First-principles data

compound & symmetry & system & functional & volume per atom [A^3/atom] \\
\hline
Mg₂ScSn & #123 & external pressure of 6 GPa & DFT-PBEsol & 19.5 \\